Computed values

Compound; Symmetry; Theory; Remark; Result
orthorhombic SrCa₂MgO₄; #65; RPA@r2SCAN; doubtful: the cell and its end members may not have kept one structure; ΔE_mix vs. Cmmm Ca₃MgO₄ and Cmmm Sr₃MgO₄ -4.500 meV/atom
monoclinic Cu₂ZnPbO₄; #12; DFT-LDA; -; density of states within about 0.2 eV of the Fermi energy 0.397 states/eV per atom